Relaxed structures from a DFT study of Cr on Ge's site in Ge4Se3S (P-1)

They can include metastable forms and reference structures, such as a clean host or a free molecule. Learned potentials proposed many of the starting structures, and made any amorphous part.

A periodic cell (CrGe31S8Se24, charge +2, atomic moments summing to 2 μB), relaxed in r2SCAN+rVV10 with forces of up to 0.13 eV/Å left:
64
Lattice="-11.7588 0.0165 -0.0215 3.5389 -2.9523 -10.8487 -3.7098 -11.5476 0.0072" pbc="T T T"
Ge -11.82 -13.476 -9.695
Ge -9.344 -10.52 -9.573
Ge -6.961 -7.566 -9.586
Se -0.118 -10.932 -9.5
Ge -5.904 -13.344 -9.423
Ge -1.029 -7.77 -9.416
Ge 1.347 -4.882 -9.438
Ge -4.529 -4.723 -9.4
Se -2.526 -13.887 -9.282
Ge -3.409 -10.613 -9.275
Se -9.46 -7.994 -9.313
Se -8.404 -13.734 -9.166
Se -1.138 -5.235 -9.156
Se -7.071 -5.026 -9.185
Se -3.525 -8.093 -9.146
Se -5.971 -10.83 -8.995
Cr -11.941 -10.874 -7.095
S -9.304 -10.808 -7.118
S -9.982 -5.193 -7.071
Se -7.731 -1.97 -7.125
S -2.597 -11.062 -6.99
Se -0.501 -8.361 -6.966
Se -6.569 -7.848 -7.039
S -4.059 -5.094 -7.043
Se -1.684 -2.226 -6.979
Ge -9.824 -7.642 -6.779
Ge 0.874 -1.905 -6.751
Ge -8.945 -13.196 -6.708
Ge -4.013 -7.492 -6.671
Ge -1.67 -4.758 -6.676
Ge -7.669 -4.734 -6.704
Ge -6.663 -10.322 -6.547
Ge -4.318 -9.779 -4.212
Ge -1.98 -7 -4.196
Ge -11.306 -3.964 -4.172
Ge -10.328 -9.672 -4.054
Ge -7.972 -6.869 -4.116
Ge -5.47 -3.876 -4.122
Ge -9.012 -1.149 -4.083
Ge -3.123 -1.146 -4.144
Se -5.431 -6.441 -3.931
Se -4.293 -12.293 -3.845
Se -10.197 -12.24 -3.811
S -1.956 -9.398 -3.771
S -7.939 -9.301 -3.841
Se -11.233 -6.521 -3.84
S -8.918 -3.562 -3.812
S -3.07 -3.55 -3.823
Se -4.919 -9.329 -1.758
Se -2.498 -6.439 -1.719
Se -11.838 -3.586 -1.662
Se -10.757 -9.363 -1.561
Se -8.339 -6.437 -1.597
Se -5.934 -3.584 -1.596
Se -9.424 -0.692 -1.602
Se -3.551 -0.646 -1.64
Ge -7.419 -9.657 -1.464
Ge -5.009 -6.789 -1.458
Ge -2.612 -3.913 -1.459
Ge -13.292 -9.707 -1.412
Ge -8.459 -3.897 -1.419
Ge -0.17 -1.084 -1.351
Ge -10.843 -6.825 -1.33
Ge -6.031 -1.052 -1.313

A periodic cell (CrGe31S8Se24, atomic moments summing to 3.3 μB), relaxed in r2SCAN+rVV10:
64
Lattice="-11.7588 0.0165 -0.0215 3.5389 -2.9523 -10.8487 -3.7098 -11.5476 0.0072" pbc="T T T"
Ge -5.877 -13.457 -9.545
Ge -6.947 -7.689 -9.547
Ge -1.011 -7.708 -9.455
Ge -4.485 -4.824 -9.459
Ge -11.799 -13.209 -9.421
Ge -3.431 -10.627 -9.363
Ge 1.399 -4.769 -9.429
Se -8.372 -13.838 -9.271
Se -5.996 -10.929 -9.264
Ge -9.517 -10.566 -9.309
Se -2.5 -13.779 -9.195
Se -3.529 -8.077 -9.234
Se -9.453 -8.029 -9.212
Se -7.004 -5.148 -9.249
Se -1.118 -5.14 -9.233
Se -0.214 -10.808 -8.635
Se -6.491 -8.024 -7.053
S -4.055 -5.179 -7.089
S -9.898 -5.099 -7.082
S -8.836 -10.956 -7.03
S -3.237 -10.984 -6.964
Se -7.574 -2.243 -7.013
Se -1.776 -2.239 -7.042
Se -0.579 -7.808 -6.932
Ge -6.438 -10.58 -6.771
Ge -3.985 -7.594 -6.766
Ge -7.511 -4.767 -6.762
Ge -1.676 -4.772 -6.751
Ge -5.052 -1.829 -6.772
Ge -2.997 -13.347 -6.69
Ge -9.845 -7.49 -6.714
Cr -1.075 -10.187 -6.28
Ge -4.401 -9.811 -4.259
Ge -1.987 -6.889 -4.268
Ge -12.646 -12.669 -4.206
Ge -10.207 -9.755 -4.182
Ge -7.922 -6.916 -4.177
Ge -5.443 -3.965 -4.151
Ge 0.439 -3.933 -4.154
Ge -3.122 -1.187 -4.165
S -1.95 -9.388 -4.05
Se -11.252 -6.463 -3.86
Se -5.405 -6.508 -3.863
S -8.926 -3.518 -3.863
Se -10.147 -12.284 -3.819
Se -4.312 -12.324 -3.836
S -7.847 -9.335 -3.833
S -3.055 -3.594 -3.807
Se -4.846 -9.373 -1.727
Se -10.772 -9.338 -1.712
Se -2.462 -6.52 -1.705
Se -8.367 -6.422 -1.67
Se -11.838 -3.565 -1.669
Se -5.955 -3.594 -1.656
Se -9.421 -0.662 -1.73
Se -3.524 -0.693 -1.655
Ge -13.276 -9.693 -1.581
Ge -7.363 -9.707 -1.454
Ge -8.483 -3.887 -1.471
Ge -4.96 -6.856 -1.382
Ge -10.865 -6.803 -1.352
Ge -2.594 -3.983 -1.439
Ge -6.019 -1.069 -1.312
Ge -0.167 -1.05 -1.327

A periodic cell (CrGe31S8Se24, charge -2, atomic moments summing to 3.3 μB), relaxed in r2SCAN+rVV10 with forces of up to 0.13 eV/Å left:
64
Lattice="-11.7588 0.0165 -0.0215 3.5389 -2.9523 -10.8487 -3.7098 -11.5476 0.0072" pbc="T T T"
Ge -5.865 -13.468 -9.558
Ge -6.985 -7.704 -9.558
Ge -4.496 -4.847 -9.472
Ge -11.796 -13.166 -9.376
Ge -3.413 -10.598 -9.361
Ge -1.012 -7.7 -9.438
Ge 1.416 -4.727 -9.403
Se -8.369 -13.858 -9.296
Se -5.987 -10.941 -9.287
Ge -9.55 -10.582 -9.268
Se -3.542 -8.042 -9.251
Se -9.475 -8.042 -9.15
Se -7.013 -5.167 -9.234
Se -1.108 -5.121 -9.245
Se -2.492 -13.747 -9.133
Se -0.188 -10.825 -8.434
Se -6.484 -8.049 -7.069
S -4.031 -5.176 -7.104
S -9.914 -5.077 -7.056
Se -1.792 -2.217 -7.057
S -8.786 -10.996 -7.023
S -3.246 -10.859 -6.974
Se -7.555 -2.287 -6.99
Se -0.675 -7.785 -6.933
Ge -6.377 -10.599 -6.778
Ge -3.977 -7.598 -6.77
Ge -1.648 -4.769 -6.752
Ge -5.016 -1.863 -6.769
Ge -7.523 -4.8 -6.7
Ge -3.025 -13.222 -6.616
Ge -9.931 -7.495 -6.619
Cr -1.082 -10.169 -5.982
Ge -10.551 -10.012 -4.563
Ge -12.507 -12.394 -4.515
Ge -2.046 -6.809 -4.185
Ge -11.176 -3.972 -4.213
Ge -4.642 -9.652 -4.095
Ge -7.849 -7.1 -4.146
Ge -5.449 -3.955 -4.133
Ge -3.173 -1.111 -4.114
Se -10.065 -12.4 -3.917
Se -4.381 -12.204 -3.86
S -2.101 -9.24 -3.937
Se -11.274 -6.504 -3.885
S -8.854 -3.79 -3.872
S -7.551 -9.432 -3.821
Se -5.354 -6.505 -3.846
S -3.059 -3.54 -3.815
Se -10.795 -9.449 -1.961
Se -9.412 -0.613 -1.926
Se -5.969 -3.619 -1.655
Se -11.817 -3.529 -1.718
Ge -13.273 -9.682 -1.558
Se -8.314 -6.593 -1.642
Se -2.442 -6.424 -1.638
Ge -8.52 -4.019 -1.567
Se -3.542 -0.693 -1.616
Ge -7.381 -9.655 -1.488
Se -4.807 -9.325 -1.548
Ge -2.574 -3.877 -1.46
Ge -10.816 -6.977 -1.415
Ge -4.945 -6.786 -1.35
Ge -6.058 -1.066 -1.372
Ge -0.1 -1.014 -1.406

A periodic cell (CrGe31S8Se24, charge -1, atomic moments summing to 3.9 μB), relaxed in r2SCAN+rVV10 with forces of up to 0.17 eV/Å left:
64
Lattice="-11.7588 0.0165 -0.0215 3.5389 -2.9523 -10.8487 -3.7098 -11.5476 0.0072" pbc="T T T"
Ge -5.882 -13.456 -9.569
Ge -6.962 -7.709 -9.54
Ge -4.493 -4.838 -9.461
Ge -11.782 -13.202 -9.433
Ge -3.425 -10.606 -9.376
Ge -1.013 -7.699 -9.446
Ge 1.389 -4.73 -9.428
Se -8.376 -13.852 -9.275
Se -5.993 -10.928 -9.293
Ge -9.505 -10.598 -9.311
Se -3.54 -8.048 -9.259
Se -1.128 -5.116 -9.262
Se -2.497 -13.748 -9.18
Se -9.462 -8.044 -9.2
Se -7.012 -5.172 -9.247
Se -0.151 -10.853 -8.544
Se -6.481 -8.045 -7.052
S -4.037 -5.183 -7.095
S -9.915 -5.086 -7.081
Se -1.785 -2.227 -7.063
S -8.791 -10.976 -7.035
S -3.232 -10.889 -6.998
Se -7.567 -2.283 -7.023
Se -0.649 -7.82 -6.947
Ge -6.381 -10.6 -6.783
Ge -3.971 -7.608 -6.784
Ge -7.522 -4.793 -6.752
Ge -1.651 -4.779 -6.769
Ge -5.039 -1.84 -6.769
Ge -3.014 -13.241 -6.691
Ge -9.927 -7.488 -6.72
Cr -1.007 -10.257 -6.063
Ge -12.643 -12.661 -4.305
Ge -10.242 -9.782 -4.271
Ge -4.435 -9.755 -4.188
Ge -7.912 -6.949 -4.202
Ge -2.012 -6.876 -4.214
Ge -5.428 -3.962 -4.162
Ge -11.289 -3.939 -4.195
Ge -3.135 -1.167 -4.157
Se -10.153 -12.295 -3.856
S -7.811 -9.357 -3.861
S -1.986 -9.35 -3.938
Se -11.268 -6.476 -3.854
Se -5.397 -6.508 -3.863
S -8.905 -3.586 -3.878
Se -4.334 -12.28 -3.836
S -3.046 -3.58 -3.807
Se -10.772 -9.364 -1.75
Se -9.418 -0.658 -1.772
Se -4.866 -9.353 -1.664
Se -8.348 -6.459 -1.679
Se -2.459 -6.486 -1.658
Se -11.83 -3.564 -1.686
Se -5.96 -3.602 -1.672
Se -3.541 -0.678 -1.654
Ge -13.277 -9.697 -1.52
Ge -7.406 -9.68 -1.484
Ge -8.491 -3.918 -1.502
Ge -4.969 -6.824 -1.366
Ge -2.586 -3.95 -1.433
Ge -10.84 -6.845 -1.341
Ge -6.037 -1.07 -1.338
Ge -0.139 -1.047 -1.338

A periodic cell (CrGe31S8Se24, charge +1, atomic moments summing to 2.7 μB), relaxed in r2SCAN+rVV10 with forces of up to 0.11 eV/Å left:
64
Lattice="-11.7588 0.0165 -0.0215 3.5389 -2.9523 -10.8487 -3.7098 -11.5476 0.0072" pbc="T T T"
Ge -11.784 -13.499 -9.722
Ge -9.296 -10.541 -9.583
Ge -6.948 -7.573 -9.58
Ge -5.885 -13.36 -9.457
Se -0.066 -10.958 -9.487
Ge 1.355 -4.893 -9.455
Ge -1.028 -7.772 -9.448
Ge -4.527 -4.732 -9.41
Se -2.497 -13.9 -9.274
Ge -3.403 -10.608 -9.306
Se -9.435 -8.012 -9.296
Se -8.381 -13.744 -9.177
Se -3.523 -8.093 -9.157
Se -1.14 -5.244 -9.167
Se -7.063 -5.034 -9.176
Se -5.96 -10.848 -9.013
Cr -11.947 -10.867 -7.085
S -9.252 -10.831 -7.124
S -9.971 -5.202 -7.083
S -4.052 -5.116 -7.057
Se -7.707 -1.972 -7.141
S -2.597 -11.068 -7.02
Se -0.491 -8.36 -6.989
Se -6.543 -7.866 -7.039
Se -1.675 -2.24 -7.009
Ge -9.816 -7.645 -6.765
Ge 0.882 -1.91 -6.757
Ge -8.92 -13.217 -6.707
Ge -3.993 -7.512 -6.676
Ge -1.662 -4.769 -6.692
Ge -7.668 -4.715 -6.693
Ge -6.645 -10.343 -6.566
Ge -4.349 -9.767 -4.19
Ge -2.009 -6.974 -4.181
Ge 0.423 -3.967 -4.158
Ge -3.134 -1.143 -4.153
Ge -10.318 -9.669 -4.089
Ge -7.949 -6.867 -4.144
Ge -5.464 -3.896 -4.141
Ge -9.029 -1.129 -4.121
Se -4.314 -12.286 -3.858
Se -11.258 -6.502 -3.865
Se -5.414 -6.457 -3.903
Se -10.208 -12.233 -3.825
S -1.984 -9.376 -3.793
S -7.928 -9.29 -3.837
S -8.945 -3.535 -3.83
S -3.073 -3.548 -3.817
Se -4.918 -9.342 -1.734
Se -2.492 -6.449 -1.701
Se -11.85 -3.585 -1.68
Se -3.568 -0.651 -1.655
Se -10.775 -9.345 -1.611
Se -8.354 -6.422 -1.644
Se -5.959 -3.565 -1.633
Se -9.446 -0.675 -1.649
Ge -7.429 -9.664 -1.455
Ge -13.309 -9.689 -1.444
Ge -10.852 -6.804 -1.362
Ge -5.004 -6.796 -1.415
Ge -8.478 -3.88 -1.444
Ge -2.618 -3.92 -1.446
Ge -0.193 -1.079 -1.362
Ge -6.055 -1.038 -1.329

A periodic cell (CrGe31S8Se24, charge +4), relaxed in r2SCAN+rVV10 with forces of up to 0.18 eV/Å left:
64
Lattice="-11.7588 0.0165 -0.0215 3.5389 -2.9523 -10.8487 -3.7098 -11.5476 0.0072" pbc="T T T"
Ge -11.719 -13.408 -9.495
Ge -5.872 -13.443 -9.467
Ge -3.451 -10.548 -9.506
Ge -6.925 -7.682 -9.497
Ge -1.058 -7.671 -9.541
Ge 1.376 -4.722 -9.466
Ge -9.329 -10.567 -9.433
Se -2.476 -13.772 -9.257
Se -0.083 -10.903 -9.261
Se -3.57 -7.998 -9.314
Se -1.121 -5.128 -9.278
Ge -4.439 -4.83 -9.283
Se -5.949 -10.921 -9.182
Se -9.432 -8.039 -9.197
Se -6.979 -5.161 -9.114
Se -8.325 -13.823 -9.035
S -3.004 -10.901 -7.133
S -9.941 -5.112 -7.135
S -8.879 -10.889 -7.046
Se -6.488 -8.018 -7.018
Se -0.658 -7.996 -7.018
S -3.985 -5.227 -6.962
Se -1.639 -2.288 -6.97
Se -7.626 -2.189 -6.974
Ge -2.831 -13.296 -6.78
Ge -0.615 -10.542 -6.798
Ge -3.943 -7.691 -6.782
Ge -1.578 -4.865 -6.751
Ge -8.869 -13.239 -6.653
Ge -6.467 -10.522 -6.709
Ge -9.905 -7.529 -6.728
Ge -7.591 -4.715 -6.69
Ge -3.048 -1.445 -4.601
Ge -5.356 -4.178 -4.48
Ge -7.941 -6.885 -4.252
Ge -1.891 -6.982 -4.213
Ge -4.227 -9.883 -4.136
Ge -10.382 -9.444 -4.054
Ge 0.211 -3.782 -4.01
Se -10.872 -11.975 -3.891
Se -5.421 -6.631 -3.924
S -3.002 -3.747 -3.904
S -8.007 -9.276 -3.841
Se -11.259 -6.355 -3.82
S -9.283 -2.9 -3.794
Se -3.945 -12.385 -3.674
S -1.795 -9.794 -3.681
Cr -13.18 -12.196 -3.457
Se -6.076 -3.476 -1.968
Se -3.651 -0.716 -1.984
Se -4.882 -9.473 -1.708
Se -2.478 -6.588 -1.725
Se -8.398 -6.248 -1.746
Ge -8.519 -3.74 -1.636
Ge -6.083 -1.02 -1.589
Ge -7.419 -9.767 -1.51
Se -10.723 -9.208 -1.54
Ge -2.736 -4.031 -1.457
Se -11.956 -3.641 -1.516
Ge -4.994 -6.937 -1.411
Ge -13.172 -9.621 -1.301
Ge -10.853 -6.65 -1.281
Se -9.358 -0.743 -1.236
Ge -0.23 -1.198 -1.079

A periodic cell (CrGe31S8Se24, charge +4, atomic moments summing to 3.3 μB), relaxed in r2SCAN+rVV10 with forces of up to 0.11 eV/Å left:
64
Lattice="-11.7588 0.0165 -0.0215 3.5389 -2.9523 -10.8487 -3.7098 -11.5476 0.0072" pbc="T T T"
Ge -5.912 -13.397 -9.535
Ge -3.525 -10.496 -9.522
Ge -1.107 -7.708 -9.455
Ge -6.999 -7.62 -9.534
Ge -11.786 -13.432 -9.406
Ge -9.335 -10.6 -9.37
Ge -4.543 -4.769 -9.393
Ge 1.368 -4.841 -9.341
Se -8.417 -13.774 -9.213
Se -6.024 -10.876 -9.246
Se -9.497 -8.044 -9.237
Se -3.622 -7.982 -9.224
Se -7.072 -5.083 -9.222
Se -2.483 -13.846 -9.062
Se -1.144 -5.195 -9.123
Se -0.092 -10.964 -9.017
S -3.125 -10.868 -7.11
S -8.868 -10.905 -7.013
Se -6.555 -7.959 -7.016
S -9.953 -5.218 -7.016
S -4.099 -5.122 -7.027
Se -1.719 -2.215 -6.999
Se -0.674 -8.091 -6.929
Se -7.582 -2.258 -6.902
Ge -8.733 -13.316 -6.676
Ge -6.481 -10.506 -6.729
Ge -9.882 -7.65 -6.717
Ge -4.042 -7.541 -6.715
Ge -7.571 -4.867 -6.678
Ge -2.988 -13.216 -6.636
Ge -0.815 -10.585 -6.593
Ge -1.713 -4.76 -6.643
Cr -8.681 -1.373 -4.733
Ge -11.275 -3.994 -4.274
Ge -10.165 -9.696 -4.169
Ge -7.88 -6.918 -4.109
Ge -2.057 -6.869 -4.122
Ge -5.437 -3.932 -4.067
Ge -6.903 -12.638 -4.036
Ge -4.448 -9.649 -4.046
S -8.857 -3.614 -3.96
Se -10.093 -12.273 -3.937
Se -4.4 -12.214 -3.905
S -2.043 -9.273 -3.853
Se -11.274 -6.52 -3.89
S -7.795 -9.33 -3.757
Se -5.371 -6.484 -3.78
S -3.067 -3.504 -3.778
Se -9.355 -0.717 -2.294
Se -11.793 -3.563 -1.765
Se -10.759 -9.351 -1.693
Ge -13.26 -9.824 -1.587
Se -2.435 -6.452 -1.6
Se -8.367 -6.392 -1.633
Se -5.989 -3.557 -1.59
Se -3.586 -0.678 -1.553
Se -4.864 -9.366 -1.525
Ge -8.523 -3.833 -1.546
Ge -0.002 -1.058 -1.51
Ge -7.4 -9.684 -1.375
Ge -10.864 -6.811 -1.393
Ge -2.547 -3.899 -1.424
Ge -6.129 -1.036 -1.399
Ge -4.928 -6.819 -1.281

A periodic cell (CrGe31S8Se24, charge +2), relaxed in r2SCAN+rVV10:
64
Lattice="-11.7588 0.0165 -0.0215 3.5389 -2.9523 -10.8487 -3.7098 -11.5476 0.0072" pbc="T T T"
Ge -6.949 -7.623 -9.524
Ge -11.769 -13.39 -9.42
Ge -5.823 -13.407 -9.434
Ge -9.341 -10.605 -9.393
Ge -3.492 -10.527 -9.439
Ge -1.078 -7.718 -9.443
Ge -4.451 -4.762 -9.37
Ge 1.382 -4.82 -9.385
Se -7.001 -5.067 -9.252
Se -5.996 -10.878 -9.172
Se -9.454 -8.053 -9.245
Se -3.594 -8.005 -9.184
Se -1.13 -5.178 -9.155
Se -8.324 -13.783 -9.111
Se -2.441 -13.83 -8.989
Se -0.101 -10.935 -8.982
S -9.913 -5.237 -7.062
S -8.864 -10.862 -7.025
S -3.094 -10.865 -7.03
Se -6.558 -7.886 -6.995
S -4.034 -5.11 -7.007
Se -0.656 -8.071 -6.922
Se -7.564 -2.219 -6.854
Se -1.592 -2.217 -6.914
Ge -7.549 -4.865 -6.769
Ge -6.5 -10.446 -6.669
Ge -9.864 -7.67 -6.726
Ge -4.018 -7.522 -6.675
Ge -1.623 -4.777 -6.661
Ge -8.713 -13.254 -6.578
Ge -2.838 -13.177 -6.559
Ge -0.782 -10.575 -6.536
Cr -8.724 -1.578 -4.766
Ge -10.243 -9.765 -4.186
Ge 0.346 -4.068 -4.207
Se -10.179 -12.362 -4.063
Ge -4.486 -9.683 -4.059
Ge -7.924 -6.955 -4.145
Ge -2.128 -6.865 -4.097
Ge -5.409 -3.975 -4.144
Ge -3.207 -1.13 -4.084
S -8.928 -3.614 -4.022
Se -4.433 -12.252 -3.867
Se -11.337 -6.539 -3.853
S -7.867 -9.363 -3.799
S -2.085 -9.267 -3.844
Se -5.404 -6.52 -3.801
S -3.051 -3.544 -3.753
Se -9.338 -0.767 -2.513
Se -10.782 -9.395 -1.693
Se -11.787 -3.586 -1.718
Ge -13.268 -9.902 -1.63
Se -2.493 -6.47 -1.571
Se -8.394 -6.413 -1.644
Ge -8.493 -3.883 -1.641
Se -6.005 -3.568 -1.647
Se -3.639 -0.666 -1.583
Se -4.935 -9.375 -1.544
Ge 0.049 -1.086 -1.506
Ge -6.18 -1.04 -1.511
Ge -7.475 -9.677 -1.41
Ge -10.899 -6.847 -1.355
Ge -2.568 -3.921 -1.392
Ge -5.005 -6.829 -1.296

A periodic cell (CrGe31S8Se24, charge +2, atomic moments summing to 1.9 μB), relaxed in r2SCAN+rVV10 with forces of up to 0.12 eV/Å left:
64
Lattice="-11.7588 0.0165 -0.0215 3.5389 -2.9523 -10.8487 -3.7098 -11.5476 0.0072" pbc="T T T"
Ge -11.777 -13.407 -9.457
Ge -5.868 -13.397 -9.477
Ge -3.519 -10.495 -9.493
Ge -1.093 -7.706 -9.461
Ge -6.96 -7.622 -9.534
Ge -9.33 -10.59 -9.382
Ge -4.482 -4.763 -9.368
Ge 1.382 -4.82 -9.371
Se -8.364 -13.778 -9.15
Se -6.016 -10.873 -9.206
Se -9.469 -8.039 -9.238
Se -3.613 -7.978 -9.213
Se -7.019 -5.085 -9.219
Se -1.128 -5.178 -9.149
Se -2.472 -13.819 -9.05
Se -0.099 -10.941 -9.023
S -3.114 -10.845 -7.078
S -8.889 -10.872 -7.016
Se -6.55 -7.934 -7.013
S -9.935 -5.207 -7.044
S -4.053 -5.107 -7.006
Se -0.661 -8.082 -6.922
Se -7.583 -2.256 -6.933
Se -1.673 -2.202 -6.949
Ge -6.502 -10.476 -6.691
Ge -9.865 -7.634 -6.726
Ge -4.023 -7.528 -6.697
Ge -7.555 -4.858 -6.695
Ge -1.648 -4.766 -6.655
Ge -8.757 -13.279 -6.615
Ge -2.946 -13.187 -6.633
Ge -0.793 -10.571 -6.601
Cr -8.713 -1.4 -4.777
Ge -10.203 -9.717 -4.182
Ge -7.899 -6.934 -4.152
Ge -11.305 -3.991 -4.208
Ge -2.084 -6.863 -4.089
Ge -5.425 -3.953 -4.102
Ge -3.195 -1.113 -4.06
Se -10.126 -12.297 -3.99
Ge -4.466 -9.661 -4.037
S -8.879 -3.63 -3.978
Se -4.412 -12.226 -3.862
Se -11.294 -6.515 -3.862
S -7.824 -9.352 -3.814
S -2.06 -9.27 -3.826
Se -5.38 -6.51 -3.827
S -3.054 -3.537 -3.769
Se -9.37 -0.735 -2.347
Se -10.768 -9.387 -1.698
Se -8.37 -6.418 -1.658
Se -11.797 -3.576 -1.71
Ge -13.272 -9.859 -1.581
Se -2.474 -6.454 -1.575
Ge -8.52 -3.851 -1.562
Se -5.988 -3.573 -1.622
Se -3.614 -0.668 -1.568
Se -4.921 -9.356 -1.527
Ge 0.005 -1.066 -1.477
Ge -7.464 -9.674 -1.425
Ge -10.866 -6.842 -1.37
Ge -2.572 -3.905 -1.41
Ge -6.155 -1.047 -1.444
Ge -4.988 -6.807 -1.321

A periodic cell (CrGe31S8Se24, atomic moments summing to 3.3 μB), relaxed in r2SCAN+rVV10:
64
Lattice="-11.7588 0.0165 -0.0215 3.5389 -2.9523 -10.8487 -3.7098 -11.5476 0.0072" pbc="T T T"
Ge -11.786 -13.401 -9.452
Ge -5.898 -13.423 -9.502
Ge -3.488 -10.537 -9.479
Ge -1.088 -7.69 -9.492
Ge -6.97 -7.628 -9.532
Ge -9.343 -10.574 -9.425
Ge -4.506 -4.785 -9.4
Ge 1.382 -4.808 -9.413
Se -8.393 -13.802 -9.164
Se -6.002 -10.895 -9.223
Se -9.473 -8.035 -9.226
Se -3.602 -8.007 -9.222
Se -1.133 -5.159 -9.195
Se -7.029 -5.098 -9.194
Se -2.494 -13.813 -9.127
Se -0.109 -10.916 -9.086
S -8.874 -10.891 -7.057
S -3.099 -10.873 -7.085
S -9.957 -5.172 -7.062
Se -6.532 -7.966 -7.028
Se -0.675 -8.018 -6.965
S -4.049 -5.14 -7.041
Se -1.735 -2.212 -6.988
Se -7.613 -2.231 -6.879
Ge -2.971 -13.259 -6.653
Ge -6.486 -10.504 -6.723
Ge -9.896 -7.591 -6.71
Ge -4.01 -7.556 -6.71
Ge -7.583 -4.815 -6.667
Ge -1.657 -4.765 -6.704
Ge -8.771 -13.286 -6.629
Ge -0.743 -10.54 -6.625
Cr -8.635 -1.461 -4.57
Ge -10.175 -9.704 -4.164
Ge -11.322 -4.019 -4.198
Ge -6.871 -12.641 -4.089
Ge -4.422 -9.684 -4.08
Ge -7.93 -6.905 -4.11
Ge -2.083 -6.888 -4.112
Ge -5.457 -3.919 -4.105
Se -10.023 -12.195 -3.92
Se -4.345 -12.234 -3.865
S -8.966 -3.757 -3.915
S -7.813 -9.313 -3.782
S -2.027 -9.291 -3.817
Se -11.321 -6.538 -3.844
Se -5.418 -6.468 -3.822
S -3.081 -3.523 -3.777
Se -9.335 -0.755 -2.193
Se -10.773 -9.374 -1.679
Se -11.836 -3.566 -1.704
Se -4.897 -9.319 -1.582
Se -8.378 -6.452 -1.621
Se -2.495 -6.44 -1.61
Se -6.015 -3.541 -1.646
Se -3.54 -0.655 -1.601
Ge -13.264 -9.854 -1.548
Ge -8.555 -3.885 -1.526
Ge 0.007 -1.062 -1.452
Ge -7.417 -9.668 -1.401
Ge -2.602 -3.886 -1.421
Ge -6.088 -1.003 -1.408
Ge -10.879 -6.846 -1.34
Ge -4.997 -6.786 -1.323

A periodic cell (CrGe31S8Se24, charge -2, atomic moments summing to 3.3 μB), relaxed in r2SCAN+rVV10:
64
Lattice="-11.7588 0.0165 -0.0215 3.5389 -2.9523 -10.8487 -3.7098 -11.5476 0.0072" pbc="T T T"
Ge -5.886 -13.463 -9.486
Ge -11.812 -13.39 -9.465
Ge -6.987 -7.698 -9.523
Ge -4.547 -4.834 -9.454
Ge -9.408 -10.613 -9.366
Ge -3.413 -10.561 -9.355
Ge -1.043 -7.575 -9.419
Ge 1.328 -4.66 -9.387
Se -8.446 -13.843 -9.322
Se -5.952 -10.898 -9.254
Se -7.07 -5.165 -9.259
Se -9.476 -8.064 -9.197
Se -3.567 -8.002 -9.23
Se -1.195 -5.011 -9.241
Se -2.501 -13.717 -8.982
Se -0.121 -10.956 -8.89
S -4.113 -5.151 -7.083
S -9.951 -5.112 -7.059
S -8.79 -11 -7.048
Se -6.527 -8.028 -7.032
Se -0.705 -7.828 -6.97
Se -7.512 -2.333 -6.971
Se -1.939 -2.174 -7.017
S -3.14 -10.771 -6.938
Ge -6.418 -10.58 -6.761
Ge -4.012 -7.56 -6.751
Ge -4.86 -1.883 -6.78
Ge -10.013 -7.518 -6.698
Ge -7.564 -4.852 -6.728
Ge -1.732 -4.671 -6.736
Ge -2.791 -13.078 -6.328
Ge -12.589 -10.737 -6.306
Cr -8.64 -1.456 -4.813
Ge -11.257 -3.999 -4.255
Ge -10.145 -9.792 -4.206
Ge -2.067 -6.889 -4.179
Ge -6.927 -12.64 -4.098
Ge -4.446 -9.663 -4.103
Ge -7.933 -6.911 -4.113
Ge -5.487 -3.912 -4.113
Se -10.002 -12.278 -3.891
Se -4.378 -12.207 -3.871
Se -11.31 -6.538 -3.863
S -8.904 -3.765 -3.917
S -7.781 -9.319 -3.769
S -2.044 -9.283 -3.845
Se -5.419 -6.458 -3.804
S -3.112 -3.519 -3.772
Se -9.363 -0.724 -2.315
Se -10.771 -9.386 -1.718
Se -11.827 -3.564 -1.741
Ge -13.26 -9.863 -1.569
Se -4.879 -9.318 -1.571
Se -8.39 -6.478 -1.607
Se -2.496 -6.414 -1.642
Se -6.007 -3.555 -1.642
Se -3.516 -0.652 -1.586
Ge -8.552 -3.902 -1.548
Ge 0.02 -1.053 -1.474
Ge -7.4 -9.671 -1.385
Ge -10.893 -6.871 -1.356
Ge -2.586 -3.872 -1.414
Ge -6.081 -1.007 -1.392
Ge -4.983 -6.785 -1.302
